NbTa2Si6 (C2/m) by PET-MAD-S 1.6 (machine-learned potential) -> lowest q = 0 optical phonon frequency ν_opt (minus sign if imaginary) 120.7 cm⁻¹
HgTe (F-43m), -1.6% uniaxial strain along [110] by MACE-MPA-0 (machine-learned potential) -> lowest q = 0 optical phonon frequency ν_opt (minus sign if imaginary) 95.63 cm⁻¹
AlBN2 (R3m) by PBEsol -> lowest q = 0 optical phonon frequency ν_opt (minus sign if imaginary) 300.7 cm⁻¹
CdHgSSe (P3m1), -0.75% uniaxial strain along [11-20] by PBE -> lowest q = 0 optical phonon frequency ν_opt (minus sign if imaginary) 27.60 cm⁻¹